Calculated properties

Crystal, Space group, Method, Remark, Top optical phonon [cm⁻¹]
Ba3ZnTiWO9, P63mc, r2SCANh, without LO-TO splitting, 845
Sr3MoO6, Cmc21, r2SCAN meta-GGA, without LO-TO splitting, 903
CaV3O8, P21/m, PBEsol+U, without LO-TO splitting, 962
cuspidine-type La4Ga2O9, -, r2SCANh, without LO-TO splitting, 782
Mg2MnSnO6, R3, r2SCAN meta-GGA, without LO-TO splitting, 659
CaHfBr6, R-3, PBE0, without LO-TO splitting, 206
chalcopyrite silver indium sulfide, -, r2SCANh, without LO-TO splitting, 333
ordered Mg0.75Zn0.25Te, I-42m, HSEsol, without LO-TO splitting, 277